r2SCAN meta-GGA predicts that an O atom (bonded to 1 In, 1 Ga and 1 Zn; 2.87 Å from the defect) at an O vacancy holding one H (charge -1; as H on metal; the missing O was bonded to 2 In and 1 Ga; nearest metals In at 1.9 Å, Ga at 1.9 Å, In at 2.1 Å, Zn at 3.9 Å and Zn at 3.9 Å) in a-InGaZnO4 at a low density of 5.53 g/cm³ (remark: such values missed their lab check; a learned potential made the glass; metals trap two of the electrons, and in HSE06 such forms are almost never as stable as charge +1) has an electric quadrupole coupling constant C_Q of the O-17 nucleus of 5.25 MHz and a η (EFG) of 0.54.